Computed values

| Formula | Symmetry | System | Theory | Remark | Result |
|---|---|---|---|---|---|
| bare β-Si3N4(0001) | - | Cl atom (bonded to Zr, and to Si of the surface; one of 3 alike) of intact adsorbed ZrCl4, coverage 0.67 per nm² | r²SCAN on r²SCAN+rVV10 geometries | the surface is metastable, as it has a lower form | ground-state Bader charge of Cl -0.73 e; q<sub>Bader</sub>(Cl) with the core hole (hole charge included) -0.02 e; Bader electrons gained by the adsorbate upon core-hole creation (overestimates the charge transfer) 0.26 |
| oxygen-deficient Pb-doped rutile TiO<sub>2</sub> (2 Ti-site Pb and 2 O vacancies in 8 f.u.) | - | space group Cm, lowest-energy configuration sampled, fully relaxed at zero pressure | GGA-PBEsol | not checked against measurements; the rutile cell is probably only metastable; the rutile cell is partly reconstructed | frequency of the lowest optical mode at Γ in the 22-atom cell without LO-TO splitting 29 1/cm; highest long-wavelength optical phonon frequency (22-atom cell, no longitudinal-transverse splitting) 823 1/cm |
| model SiOCH: methylated a-SiO<sub>2</sub>, 2.8 Si-CH<sub>3</sub> nm⁻², 1.4 OH nm⁻² | - | reaction O-H* + hexyne → O-(hexyne·H)* (hexyne = 3-hexyne), 1.45 nm² supercell | r²SCAN+rVV10 | this method missed its lab check on barriers; one patch of a glass that a learned potential made; the slab may have a lower form | E<sub>a</sub> from the adsorbed state 2.01 eV; transition-state level, with the zero of energy at the separated reactants 1.25 eV |
| aqueous half-reaction [Cu(CHO2)(H2O)5]⁺ + e⁻ ⇌ [Cu(CHO2)(H2O)2] + 3 H2O | - | ligand, in any protonation state: formate | r²SCAN-D4/SMD//B3LYP-D4 with no outer waters and a literature proton hydration energy | the same calculation in ωB97M-V/SMD missed its lab check; the method's mean absolute error on like measurements is 0.26 V | standard potential E° vs. SHE 0.16 V |
| OH-terminated amorphous Al<sub>2</sub>O<sub>3</sub> (7.2 OH nm⁻²) | - | reaction O-H* + MoCl5 → O-MoCl4* + HCl at a full inhibitor layer of butanoic acid (bound by nPrCOOH + OH* → C4H7O2* + H2O; 4.5 per nm²), A = 1.11 nm², P = 10 Pa | transition-state theory on HSE06-D3(BJ)//r²SCAN+rVV10 | not checked against measurements; from a constrained structure, not a true saddle; one patch of a glass that a learned potential made; the slab has a lower form; with estimated vibrations | log10 k<sub>fwd</sub> (k<sub>fwd</sub> in s⁻¹, adsorbed reactant) at 400 °C -16.7 |
| amorphous InGaZnO4 of low density (4.75 g/cm³) | - | Zn atom (bonded to 4 O; 2.51 Å from the defect) at interstitial H (charge +1; as a hydroxyl; nearest metals Zn at 2.5 Å, In at 2.6 Å, Ga at 2.6 Å, Zn at 2.6 Å and Zn at 2.8 Å) | LAK on r²SCAN geometries | such values missed their lab check; a learned potential made the glass; includes a lasting rearrangement of the glass | ⁶⁷Zn NQCC (C_Q) -37.8 MHz |
| Al,Ge-codoped polar orthorhombic (Pca2_1) ZrO<sub>2</sub> with Al on 6.25% and Ge on 3.12% of the cation sites and compensating vacancies on 1.56% of the O sites | - | fully relaxed, single Zr<sub>29</sub>Al<sub>2</sub>GeO<sub>63</sub> SQS | r²SCAN | not checked against measurements; the polar phase is strongly distorted | average ion-clamped dielectric constant ε<sub>∞</sub> 4.88 |
| MoCl<sub>5</sub>/Si(100)-(2×1)-Cl (one Cl bonded to each dimer atom) | - | not dissociated, surface concentration 0.85E14 cm-2 | r²SCAN+rVV10 | - | minimum nonbonded Mo(ads)···Cl(surf) distance 4.05 angstrom; largest Δd(Mo-Cl) on adsorption 0.006 angstrom |
| decomposition of surface-bound RuO<sub>3</sub> to surface-bound RuO<sub>2</sub> and O on Ru(0001) already carrying 9.8 O adatoms per nm² | - | surface cell area 1.02 nm² | harmonic transition-state theory on r²SCAN+rVV10//rev-vdW-DF2 | the same calculation in rev-vdW-DF2 missed its lab check on clean surfaces' barriers | base-10 logarithm of the forward reaction rate constant in s⁻¹ at 200 °C 8.3; base-10 logarithm of the forward reaction rate constant in s⁻¹ at 300 °C 9.2; base-10 logarithm of the forward reaction rate constant in s⁻¹ at 400 °C 9.9; log10 of the reverse rate constant in s⁻¹ at 300 °C, per site at unit coverages 7.0 |
| LuNiGa<sub>2</sub> | Cmcm | r²SCAN geometry, a < c < b setting | PBEsol + Boltzmann transport with a constant mean free path | the same calculation in r2SCAN missed its lab check | Hall carrier density at 295 K from the absolute value of the average Hall coefficient 1.65 ×10²² cm⁻³; Hall mobility at 295 K divided by the mean free path in nm 2.28 cm² V⁻¹ s⁻¹ |
| monoclinic HfO2 | P21/c | Mg on Hf's site, net spin 1 μB at charge -1 and 0 μB at charge -2 | r²SCAN + one-dimensional multiphonon theory with HSE06 coupling | one charge is never the lowest (negative U); the host also self-traps holes; from an extrapolated curve; near or past the s-wave limit, so it only shows fast capture; such values missed their lab check badly, and real capture can be far faster | σ<sub>p</sub> (direct multiphonon, 300 K, q = -2) 1.9e-12 cm² |
| Ag solute atom in the [001]-tilt Σ5 (210) symmetric grain boundary of bcc Mo | - | solute coverage of one atom per 0.89 nm² | GGA-PBEsol | only its sign in r2SCAN was checked against measurements | change in Griffith work of interfacial separation per solute atom (Rice-Wang, negative if embrittling), solute at the energetically preferred site on either fracture surface -1.54 eV |
| SrRh2As2 | I4/mmm | r2SCAN structure | HSE06 + Boltzmann transport with a constant mean free path | the same calculation in r2SCAN missed its lab check; the mean Hall coefficient's sign depends on the scattering that is assumed | ordinary Hall coefficient R<sub>0</sub> at 295 K in a weak field parallel to a (negative for electron-like carriers) 1.73 ×10⁻¹⁰ m³/C; R<sub>H</sub> (ordinary, B → 0, B ∥ c, T = 295 K, negative if electron-like) -1.11 ×10⁻¹⁰ m³/C; direction-averaged initial slope dρ_H/dB of the ordinary Hall resistivity at 295 K (negative if electron-like) 0.784 ×10⁻¹⁰ m³/C |
| bare Cu(111) | - | bis(ethylcyclopentadienyl)ruthenium adsorbed on a full inhibitor layer of HCOOH (bound by HCOOH → CHO2* + ½ H2; 6.7 per nm²), less one molecule per cell,, 1.48 nm² cell, gas at 10 Pa | transition-state theory on r²SCAN+rVV10 | not checked against measurements; with estimated vibrations | base-10 logarithm of the equilibrium fractional coverage of the intact adsorbate at 250 °C, without reactions -5.9 |
| C-for-Se substitution in a freestanding monolayer of GaSe | - | - | HSE06 | such sites, shapes and spins missed their lab check | μ<sub>spin</sub>, net, at charge +2 0.0 Bohr magnetons; nearest-neighbour C–Ga distance in charge state +2 1.95 angstrom; Bader charge of the C atom in charge state +2 -1.49 e; μ<sub>spin</sub>, net, at charge +1 1 Bohr magnetons; nearest-neighbour C–Ga distance in charge state +1 1.93 angstrom; Bader charge of the C atom in charge state +1 -1.48 e |
| surface step CH3C(CH)N* + O* → CH3C(C)N* + OH* on the (0001) face of cobalt | - | - | rev-vdW-DF2 | not checked against measurements | energy of reaction with all species adsorbed separately 0.36 eV |
| amorphous In-Ga-Zn oxide (In:Ga:Zn = 1:3:2) | - | Ga atom (bonded to 5 O; 2.85 Å from the defect) at an O vacancy holding one H (charge -1; as H on metal; the missing O was bonded to 3 Ga and 1 Zn; nearest metals Ga at 2.0 Å, Ga at 2.2 Å, Ga at 2.4 Å, Zn at 2.4 Å and Ga at 3.0 Å) | LAK on r²SCAN geometries | such values missed their lab check; a learned potential made the glass; it may ionize in a larger cell; metals trap two of the electrons, and in HSE06 such forms are almost never as stable as charge +1; includes a lasting rearrangement of the glass; the sign means little, as η is near 1 | NQCC C_Q for Ga-71 15.3 MHz |
| aqueous [AuI2]⁻ | - | linear, singlet | B3LYP-D4/C-PCM with no outer waters | - | Au–I bond length 2.627 angstrom |
| the gas-phase dissociative ionization e⁻ + CHF2OCH3 → CHF2O⁺ (rearranged) + CH3 + 2 e⁻ | - | parent molecule: difluoromethyl methyl ether | ωB97M-V//ωB97X-D3(BJ) | - | thermodynamic energy threshold E<sub>thr</sub> at 0 K 11.19 eV |
| a shorted capacitor of polar (Pca21) Hf0.5Zr0.5O2 (001) between Mo(110) electrodes | - | 8 cation planes thick, ordered alloy, bcc Mo strained to fit the film, abrupt single-domain model, polarization counted from cubic fluorite, with 1/2 F added for each outermost cation at its top interface, polarized toward the top interface | TASK on r²SCAN+rVV10 geometries | not checked against measurements | change in electron barrier height at the top interface relative to the stoichiometric interface 0.38 eV |
| bare TiN(100) | - | reaction [C2H3O2]* + Ru(PhEt)(Et-chd) → [C2H3O2]Ru(PhEt)* + Et-chd (Ru(PhEt)(Et-chd) = (1-ethyl-1,4-cyclohexadiene)(ethylbenzene)ruthenium) at a full inhibitor layer of acetic acid (bound by AcOH → C2H3O2* + ½ H2; 5.6 per nm²), 1.78 nm² cell | r²SCAN+rVV10 | not checked against measurements; from a constrained structure, not a true saddle; its electronic state is in doubt | E<sub>a</sub> from the adsorbed state 5.23 eV |
| Eu-doped monoclinic HfO<sub>2</sub> (P21/c) with Eu on 6.25% of cation sites and charge-compensating vacancies on 1.56% of O sites | - | fully relaxed, single Hf<sub>30</sub>Eu<sub>2</sub>O<sub>63</sub> SQS | GGA-PBEsol | - | mean static k value at fixed strain 18.1; smallest principal component of the clamped static dielectric tensor 15.3; intermediate principal static κ at fixed strain 18.6; largest principal static dielectric constant at fixed strain 20.5 |
| single Mo adatom on clean AlN(10-10) | - | prior to any reaction with the substrate | HSE06+D3(BJ)//r²SCAN+rVV10 | the same calculation in r2SCAN+rVV10 missed its lab check | adatom binding energy E<sub>b</sub>, free-atom reference (positive = bound) 2.35 eV |
| oxidative attack of ClO⁻ on the Ge–H bond of the germanium model cluster GeH(GeH<sub>3</sub>)<sub>2</sub>-H in water | - | 3 additional explicit water molecules, 1 M etchant, single-step oxidation | LC-ωPBE-D3(BJ)/SMD//B3LYP-D4 | this method missed its lab check; B3LYP-D4 and ωB97M-V disagree, so the saddle may be misplaced; ωB97M-V's barriers for Ge and SiGe are far above those from measured etch rates | largest free energy barrier at 25 °C measured from the reactants or any preceding minimum 152.3 kJ/mol; log10 of the Eyring rate constant per bond (s⁻¹) at 25 °C and 1 M etchant -13.9 |
| H<sub>2</sub>O on Si-terminated C54-TiSi<sub>2</sub>(111) | - | - | RPBE//rev-vdW-DF2 | the same calculation in rev-vdW-DF2 missed its lab check | adsorption energy E<sub>ads</sub> (negative = bound) 0.05 eV |
| the reaction [NiCl2]2(g) + 4 Si2Cl6(g) → Ni2Si(s) + 7 SiCl4(g) | - | - | optB88-vdW//rev-vdW-DF2 | this method missed its lab check, putting depositions too far uphill | E<sub>elec</sub>(products) − E<sub>elec</sub>(reactants) -6.23 eV; Gibbs free energy change at 200 °C for gaseous reactants and products each at 1 bar -6.88 eV; Gibbs free energy change at 300 °C for gaseous reactants and products each at 1 bar -6.98 eV; Gibbs free energy change at 400 °C for gaseous reactants and products each at 1 bar -7.08 eV |
| bare W(110) surface | - | (cyclopentadienyl)tris(dimethylamido)hafnium adsorbed on a full inhibitor layer of pyridine (bound by pyridine → C5H4N* + ½ H2; 4.7 per nm²), less one molecule per cell,, 1.48 nm² supercell | transition-state theory on rev-vdW-DF2//r²SCAN+rVV10 | not checked against measurements; with estimated vibrations | Arrhenius activation energy of molecular desorption at 250 °C 0.85 eV; log10 of the rate constant for non-dissociative desorption in s⁻¹ at 150 °C 9.0; log10 of the rate constant for non-dissociative desorption in s⁻¹ at 250 °C 10.9; log10 of the rate constant for non-dissociative desorption in s⁻¹ at 350 °C 12.2 |
| restructured bare (010) surface of β-Ga<sub>2</sub>O<sub>3</sub> following adsorption of 15.3 molecules of HF per square nanometer | - | 1.37 nm² surface cell | r²SCAN+rVV10 | a rebuilt layer, which a real surface needn't reach | Q<sub>Bader</sub> (mean) of added H bound to 1 O 0.66 e; mean H-O bond distance for added H coordinated to 1 O 0.990 angstrom |